Y2Ir2Si (C2/c), Mössbauer signal from 193Ir nuclei; r2SCAN; Ir isomer shift relative to Ir metal: 1.29 mm/s
Cs6Po2O (P-3m1); r2SCAN+rVV10; effective mass of electrons in the (001) plane: 0.35 m0; electron mass parallel to the c-axis: 0.30 m0
Pd15Cu4Au (P4/mmm); r2SCAN; density of states at the Fermi energy including spin-orbit interaction: 1.10 per eV per atom
Mg2PdPt9 (P4/mmm); r2SCAN; ħω_p: 4.58 eV; root-mean-square Fermi velocity: 3.77 ×10⁵ m/s; λ × ρ0: 9.69 ×10⁻¹⁶ Ω m²; minimum unscreened plasma frequency: 4.17 eV; maximum plasma frequency: 4.77 eV; ρλ along the most favorable axis: 9.08 ×10⁻¹⁶ Ω m²